First-principles data

Task: estimate the r2SCAN+rVV10 shifted to the HSE06 gap result for tetragonal Cs₄CrS₄ (space group P4₂/nmc).
Answer: long-wavelength refractive index 1.98, high-frequency dielectric constant ε_∞ 3.93, n(589 nm) 2.12, optical birefringence (λ → ∞) 0.022, double refraction for 589 nm light 0.046 and direct absorption onset at α = 1 μm⁻¹ 2.58 eV

Task: estimate the r2SCAN shifted to the HSE06 gap result for monoclinic LiIn(SeO₄)₂ (space group C2/m).
Answer: long-wavelength refractive index 1.76, high-frequency dielectric constant ε_∞ 3.10, n(589 nm) 1.78, optical birefringence (λ → ∞) 0.044, double refraction for 589 nm light 0.045 and Abbe value 45

Task: estimate the r2SCAN shifted to the HSE06 gap result for monoclinic strontium calcium orthosilicate (space group P2₁/m).
Answer: long-wavelength refractive index 1.69, high-frequency dielectric constant ε_∞ 2.87, n(589 nm) 1.71, optical birefringence (λ → ∞) 0.035, double refraction for 589 nm light 0.036 and Abbe value 60

Task: estimate the r2SCAN+U shifted to the HSE06 gap result for triclinic Mn₇(HPO₄)₄(PO₄)₂ (space group P1̄).
Answer: long-wavelength refractive index 1.67, high-frequency dielectric constant ε_∞ 2.79, n(589 nm) 1.68, optical birefringence (λ → ∞) 0.032, double refraction for 589 nm light 0.033 and Abbe value 66

Q: What does r2SCAN shifted to the HSE06 gap give for tetragonal Ba₂CuIrO₆ (space group I4/mmm)?
A: The long-wavelength refractive index is 2.75, the high-frequency dielectric constant ε_∞ is 7.58, the n(589 nm) is 3.51, the optical birefringence (λ → ∞) is 0.436, the double refraction for 589 nm light is 1.060 and the direct absorption onset at α = 1 μm⁻¹ is 1.95 eV.

Q: What does r2SCAN shifted to the HSE06 gap give for rhombohedral Ta₃P₆TeO₂₄ (space group R3)?
A: The long-wavelength refractive index is 2.11, the high-frequency dielectric constant ε_∞ is 4.44, the n(589 nm) is 1.65, the optical birefringence (λ → ∞) is 0.228, the double refraction for 589 nm light is 0.265 and the direct absorption onset at α = 1 μm⁻¹ is 0.95 eV.

Task: estimate the r2SCAN shifted to the HSE06 gap result for cubic thallic fluoride (space group Im3̄).
Answer: long-wavelength refractive index 1.59, high-frequency dielectric constant ε_∞ 2.54, n(589 nm) 1.62, Abbe value 27, direct absorption onset at α = 1 μm⁻¹ 4.37 eV and computed optical absorption onset relative to E_g 1.08 eV

Q: What does r2SCAN+rVV10 shifted to the HSE06 gap give for monoclinic Ba₂PrPaS₆ (space group P2₁/c)?
A: The long-wavelength refractive index is 2.37, the high-frequency dielectric constant ε_∞ is 5.59, the n(589 nm) is 2.52, the optical birefringence (λ → ∞) is 0.018, the double refraction for 589 nm light is 0.023 and the Abbe value is 10.

Q: What does r2SCAN+U shifted to the HSE06 gap give for rhombohedral Co₂ScSnO₆ (space group R3)?
A: The long-wavelength refractive index is 2.14, the high-frequency dielectric constant ε_∞ is 4.59, the n(589 nm) is 2.22, the optical birefringence (λ → ∞) is 0.036, the double refraction for 589 nm light is 0.036 and the Abbe value is 20.

Q: What does r2SCAN+rVV10 shifted to the HSE06 gap give for triclinic C₁₂H₁₃N₅O₂ (space group P1̄)?
A: The long-wavelength refractive index is 1.88, the high-frequency dielectric constant ε_∞ is 3.55, the n(589 nm) is 2.01, the optical birefringence (λ → ∞) is 0.587, the double refraction for 589 nm light is 0.725 and the Abbe value is 7.2.

Q: What does r2SCAN shifted to the HSE06 gap give for cubic K₄Np₃MoO₁₂ (space group Im3̄m)?
A: The long-wavelength refractive index is 2.25, the high-frequency dielectric constant ε_∞ is 5.05, the n(589 nm) is 2.47, the direct absorption onset at α = 1 μm⁻¹ is 2.44 eV, the computed optical absorption onset relative to E_g is 0.08 eV and the direct absorption onset at α = 10 μm⁻¹ is 2.61 eV.

Q: What does r2SCAN shifted to the HSE06 gap give for Rb2BaSnO4 (space group I-4)?
A: The long-wavelength refractive index is 1.71, the high-frequency dielectric constant ε_∞ is 2.92, the n(589 nm) is 1.74, the optical birefringence (λ → ∞) is 0.032, the double refraction for 589 nm light is 0.032 and the Abbe value is 30.

Task: estimate the r2SCAN shifted to the HSE06 gap result for orthorhombic KLiHfO₃ (space group Cmcm).
Answer: long-wavelength refractive index 1.80, high-frequency dielectric constant ε_∞ 3.23, n(589 nm) 1.82, optical birefringence (λ → ∞) 0.116, double refraction for 589 nm light 0.125 and Abbe value 46

Q: What does r2SCAN+rVV10 shifted to the HSE06 gap give for triclinic C₁₆H₁₇NO₅ (space group P1̄)?
A: The long-wavelength refractive index is 1.76, the high-frequency dielectric constant ε_∞ is 3.08, the n(589 nm) is 1.80, the optical birefringence (λ → ∞) is 0.367, the double refraction for 589 nm light is 0.412 and the Abbe value is 23.

Task: estimate the r2SCAN shifted to the HSE06 gap result for cubic Rb₃ErF₆ (space group Fm3̄m) (remark: 4f levels left out).
Answer: long-wavelength refractive index 1.41, high-frequency dielectric constant ε_∞ 1.98, n(589 nm) 1.41, Abbe value 94, direct absorption onset at α = 1 μm⁻¹ 7.92 eV and computed optical absorption onset relative to E_g 0.05 eV

In experiments on PbBr2 (Pnma), the refractive index is 2.53 (white light).
Q: What does r2SCAN+rVV10 shifted to the HSE06 gap give for cotunnite-type plumbous bromide?
A: The long-wavelength refractive index is 2.35, the high-frequency dielectric constant ε_∞ is 5.53, the n(589 nm) is 2.47, the optical birefringence (λ → ∞) is 0.045, the double refraction for 589 nm light is 0.051 and the Abbe value is 15.

Task: estimate the r2SCAN+rVV10 shifted to the HSE06 gap result for triclinic C₁₅H₁₀N₂OS (space group P1̄).
Answer: long-wavelength refractive index 1.91, high-frequency dielectric constant ε_∞ 3.64, n(589 nm) 2.00, optical birefringence (λ → ∞) 0.454, double refraction for 589 nm light 0.575 and Abbe value 10

Task: estimate the r2SCAN+rVV10 shifted to the HSE06 gap result for triclinic KAlBr₆ (space group P1).
Answer: long-wavelength refractive index 1.86, high-frequency dielectric constant ε_∞ 3.45, n(589 nm) 1.94, optical birefringence (λ → ∞) 0.489, double refraction for 589 nm light 0.634 and direct absorption onset at α = 1 μm⁻¹ 3.42 eV

Task: estimate the r2SCAN+rVV10 shifted to the HSE06 gap result for monoclinic InIrBr₆ (space group C2).
Answer: long-wavelength refractive index 2.16, high-frequency dielectric constant ε_∞ 4.67, n(589 nm) 2.26, optical birefringence (λ → ∞) 0.093, double refraction for 589 nm light 0.120 and Abbe value 15

Task: estimate the r2SCAN shifted to the HSE06 gap result for monoclinic BaBeTiO₄ (space group Cm).
Answer: long-wavelength refractive index 1.81, high-frequency dielectric constant ε_∞ 3.28, n(589 nm) 1.84, optical birefringence (λ → ∞) 0.023, double refraction for 589 nm light 0.025 and Abbe value 39

Task: estimate the r2SCAN shifted to the HSE06 gap with spin–orbit coupling result for orthorhombic Cs₂Pt₃Po₄ (space group Fmmm).
Answer: long-wavelength refractive index 3.37, high-frequency dielectric constant ε_∞ 11.4, n(589 nm) 3.35, optical birefringence (λ → ∞) 0.131, double refraction for 589 nm light 1.023 and direct absorption onset at α = 1 μm⁻¹ 1.04 eV

Q: What does r2SCAN shifted to the HSE06 gap give for tetragonal Bi₂ScO₄I (space group P4/mmm)?
A: The long-wavelength refractive index is 2.47, the high-frequency dielectric constant ε_∞ is 6.09, the n(589 nm) is 2.61, the optical birefringence (λ → ∞) is 0.020, the double refraction for 589 nm light is 0.019 and the direct absorption onset at α = 1 μm⁻¹ is 2.95 eV.

Q: What does r2SCAN+U+rVV10 shifted to the HSE06 gap give for monoclinic Rb₂MnFeBr₆ (space group C2/m)?
A: The long-wavelength refractive index is 1.89, the high-frequency dielectric constant ε_∞ is 3.56, the n(589 nm) is 1.94, the optical birefringence (λ → ∞) is 0.021, the double refraction for 589 nm light is 0.026 and the Abbe value is 23.

Task: estimate the r2SCAN shifted to the HSE06 gap result for orthorhombic Li₂CdIrF₈ (space group Cmmm).
Answer: long-wavelength refractive index 1.59, high-frequency dielectric constant ε_∞ 2.53, n(589 nm) 1.61, optical birefringence (λ → ∞) 0.087, double refraction for 589 nm light 0.099 and direct absorption onset at α = 1 μm⁻¹ 4.64 eV

Task: estimate the r2SCAN+rVV10 shifted to the HSE06 gap result for Ba3Sb4O (space group P21/c).
Answer: long-wavelength refractive index 3.47, high-frequency dielectric constant ε_∞ 12.0, n(589 nm) 3.64, optical birefringence (λ → ∞) 0.245, double refraction for 589 nm light 0.417 and direct absorption onset at α = 1 μm⁻¹ 0.83 eV

Q: What does r2SCAN+rVV10 shifted to the HSE06 gap give for C7H3NO4Pb (space group P21/c)?
A: The long-wavelength refractive index is 1.88, the high-frequency dielectric constant ε_∞ is 3.52, the n(589 nm) is 1.93, the optical birefringence (λ → ∞) is 0.244, the double refraction for 589 nm light is 0.265 and the Abbe value is 23.

Task: estimate the r2SCAN+U shifted to the HSE06 gap result for rhombohedral Cd₂FeSbO₆ (space group R3).
Answer: long-wavelength refractive index 2.05, high-frequency dielectric constant ε_∞ 4.21, n(589 nm) 2.12, optical birefringence (λ → ∞) 0.055, double refraction for 589 nm light 0.063 and Abbe value 21

Q: What does r2SCAN shifted to the HSE06 gap give for Na4PbO4 (space group P-1)?
A: The long-wavelength refractive index is 1.80, the high-frequency dielectric constant ε_∞ is 3.25, the n(589 nm) is 1.91, the optical birefringence (λ → ∞) is 0.091, the double refraction for 589 nm light is 0.106 and the Abbe value is 7.7.

Task: estimate the r2SCAN+rVV10 shifted to the HSE06 gap result for Fe4Te3Se (space group P1).
Answer: long-wavelength refractive index 3.40, high-frequency dielectric constant ε_∞ 11.5, n(589 nm) 4.02, optical birefringence (λ → ∞) 0.716, double refraction for 589 nm light 1.339 and direct absorption onset at α = 1 μm⁻¹ 1.50 eV

Q: What does r2SCAN+rVV10 shifted to the HSE06 gap give for orthorhombic KYZnTe₃ (space group Cmcm)?
A: The long-wavelength refractive index is 2.58, the high-frequency dielectric constant ε_∞ is 6.65, the n(589 nm) is 2.88, the optical birefringence (λ → ∞) is 0.145, the double refraction for 589 nm light is 0.288 and the direct absorption onset at α = 1 μm⁻¹ is 2.30 eV.

Q: What does r2SCAN+U shifted to the HSE06 gap give for monoclinic GdCrVO₆ (space group Cc)?
A: The long-wavelength refractive index is 2.35, the high-frequency dielectric constant ε_∞ is 5.54, the n(589 nm) is 2.52, the optical birefringence (λ → ∞) is 0.244, the double refraction for 589 nm light is 0.320 and the direct absorption onset at α = 1 μm⁻¹ is 2.50 eV.

Task: estimate the r2SCAN shifted to the HSE06 gap result for tetragonal GdBiCu₂O₂Se₂ (space group P4mm).
Answer: long-wavelength refractive index 2.98, high-frequency dielectric constant ε_∞ 8.89, n(589 nm) 3.32, optical birefringence (λ → ∞) 0.097, double refraction for 589 nm light 0.064 and direct absorption onset at α = 1 μm⁻¹ 1.37 eV